Computed values

SnPtS4, sheet
functional: HSE06@PBE
theoretical band gap E$_g$: 2.09 eV

NbTiN$_2$ in #174
functional: DFT-PBEsol
DOS within ~0.4 eV of E$_F$: 0.417 states/eV per atom